When InAlAs2 (P3m1) (on the lattice of GaAlAs2) is calculated with HSE06, the mean distance to the closest neighbouring atom is 2.438 Å and the In-site bond length averaged over the 4 nearest neighbours is 2.514 Å.

When CsNa$_{2}$P (R$\bar{3}$m, No. 166) (at the lattice parameters of CsNa$_{2}$As) is calculated with PBEsol, the mean distance to the closest neighbouring atom is 3.110 Å and the P-site bond length averaged over the 6 nearest neighbours is 2.958 Å.

When ScNbO$_{4}$ (P$\bar{4}$m2, No. 115) (at the lattice parameters of YNbO$_{4}$) is calculated with r²SCAN, the mean distance to the closest neighbouring atom is 2.028 Å and the Sc-site bond length averaged over the 4 nearest neighbours is 2.075 Å.

We ran r²SCAN on SrMnIn$_{3}$ (Pm$\bar{3}$m, No. 221) (uniaxial [001] strain of +2%, laterally clamped) and found that its mean distance to the closest neighbouring atom is 2.799 Å, its shortest bond length from Sr to its first coordination sphere is 3.642 Å and its longest Sr bond length in the first coordination shell is 3.679 Å.

When PbZrO$_{3}$ (R$\bar{3}$c, No. 167) (+4.5% shear deformation between [1$\bar{1}$00] and [0001]) is calculated with HSE06, the mean distance to the closest neighbouring atom is 2.188 Å, the shortest bond length from O to its first coordination sphere is 2.083 Å and the longest O bond length in the first coordination shell is 2.125 Å.

When Ba$_{6}$Se$_{4}$S (C2/m, No. 12) (biaxially strained by +2% in the (100) plane, cell otherwise fixed) is calculated with r²SCAN, the mean distance to the closest neighbouring atom is 3.297 Å, the shortest bond length from S to its first coordination sphere is 3.239 Å and the longest S bond length in the first coordination shell is 3.305 Å.

When ordered Sn$_{0.8}$Ge$_{0.2}$Te (I4, No. 79) (biaxially strained by +3% in the (001) plane, cell otherwise fixed) is calculated with r²SCAN, the mean distance to the closest neighbouring atom is 2.946 Å, the shortest bond length from Te to its first coordination sphere is 2.756 Å and the longest Te bond length in the first coordination shell is 3.618 Å.

We ran r²SCAN on KLaSn$_{2}$O$_{6}$ (I$\bar{4}$2m, No. 121) (biaxially strained by +2% in the (001) plane, cell otherwise fixed) and found that its mean distance to the closest neighbouring atom is 2.190 Å, its shortest bond length from O to its first coordination sphere is 2.065 Å and its longest O bond length in the first coordination shell is 2.098 Å.

When Sn$_{3}$SeTe$_{2}$ (C2/c, No. 15) (at the lattice parameters of Pb$_{3}$SeTe$_{2}$) is calculated with r²SCAN, the mean distance to the closest neighbouring atom is 3.060 Å and the Sn-site bond length averaged over the 6 nearest neighbours is 3.215 Å.

When Y$_{6}$As$_{2}$Sb$_{3}$Bi (C2/m, No. 12) (biaxially strained by -1.5% in the (001) plane, cell otherwise fixed) is calculated with r²SCAN, the mean distance to the closest neighbouring atom is 2.950 Å, the shortest bond length from As to its first coordination sphere is 2.897 Å and the longest As bond length in the first coordination shell is 2.961 Å.

When Ni$_{3}$Se$_{4}$ (R$\bar{3}$m, No. 166) (at the lattice parameters of Pt$_{3}$Se$_{4}$) is calculated with rev-vdW-DF2, the mean distance to the closest neighbouring atom is 2.419 Å and the Ni-site bond length averaged over the 6 nearest neighbours is 2.465 Å.

When Hf$_{2}$TiW$_{3}$C$_{2}$ (P3m1, No. 156) (biaxially strained by +2.25% in the (0001) plane, cell otherwise fixed) is calculated with r²SCAN, the mean distance to the closest neighbouring atom is 2.381 Å, the shortest bond length from W to its first coordination sphere is 2.145 Å and the longest W bond length in the first coordination shell is 2.158 Å.

We ran r²SCAN+D3(BJ) on TaS2 (R-3m) (+2.25% shear strain between [11-20] and [0001]) and found that its mean distance to the closest neighbouring atom is 2.464 Å, its shortest bond length from Ta to its first coordination sphere is 2.464 Å and its longest Ta bond length in the first coordination shell is 2.466 Å.

We ran r²SCAN on Ti$_{2}$Pt$_{3}$ (Cmcm, No. 63) (at the lattice parameters of Ti$_{2}$Ni$_{3}$) and found that its mean distance to the closest neighbouring atom is 2.520 Å and its Pt-site bond length averaged over the 12 nearest neighbours is 2.620 Å.

When Hf10Ga6N (P-31m) (+0.75% shear strain between [11-20] and [1-100]) is calculated with r²SCAN, the mean distance to the closest neighbouring atom is 2.572 Å, the shortest bond length from Ga to its first coordination sphere is 2.734 Å and the longest Ga bond length in the first coordination shell is 3.470 Å.

We ran r²SCAN on TaRhCoCd (I$\bar{4}$m2, No. 119) (at the lattice parameters of TaRhCoZn) and found that its mean distance to the closest neighbouring atom is 2.623 Å and its Cd-site bond length averaged over the 12 nearest neighbours is 2.697 Å.

We ran HSE06 on AuRhSe2 (P63/mmc) (+4.5% shear strain between [0001] and [11-20]) and found that its mean distance to the closest neighbouring atom is 2.435 Å, its shortest bond length from Au to its first coordination sphere is 2.423 Å and its longest Au bond length in the first coordination shell is 2.423 Å.

We ran r²SCAN on TaVMo (Imma) (+3.6% shear strain between [010] and [001]) and found that its mean distance to the closest neighbouring atom is 2.681 Å, its shortest bond length from Mo to its first coordination sphere is 2.531 Å and its longest Mo bond length in the first coordination shell is 2.596 Å.

We ran r²SCAN on Mn7S2Te5 (R3m) (on the lattice of Zn7S2Te5) and found that its mean distance to the closest neighbouring atom is 2.523 Å and its Mn-site bond length averaged over the 4 nearest neighbours is 2.577 Å.

When anosovite-type Ta$_{3}$N$_{5}$ (+4.5% shear deformation between [001] and [010]) is calculated with r²SCAN, the mean distance to the closest neighbouring atom is 1.992 Å, the shortest bond length from Ta to its first coordination sphere is 1.947 Å and the longest Ta bond length in the first coordination shell is 2.294 Å.

When V2CrFe (Fm-3m) (+4.5% shear strain between [110] and [001]) is calculated with r²SCAN, the mean distance to the closest neighbouring atom is 2.427 Å, the shortest bond length from V to its first coordination sphere is 2.425 Å and the longest V bond length in the first coordination shell is 2.537 Å.

We ran PBEsol on KNi$_{2}$IO$_{6}$ (R3, No. 146) (remark: not the ground state; doubtful) and found that its mean distance to the closest neighbouring atom is 1.995 Å and its K-site bond length averaged over the 6 nearest neighbours is 2.542 Å.

We ran r²SCAN on Ca$_{2}$MgRhO$_{6}$ (R$\bar{3}$, No. 148) (at the lattice parameters of Sr$_{2}$MgRhO$_{6}$) and found that its mean distance to the closest neighbouring atom is 2.035 Å and its Ca-site bond length averaged over the 12 nearest neighbours is 2.792 Å.

We ran r²SCAN on MgGeBi₂ (P4/mmm) (in the unit cell of MgSnBi₂) and found that its mean distance to the closest neighbouring atom is 3.344 Å and its Ge-site bond length averaged over the 10 nearest neighbours is 3.356 Å.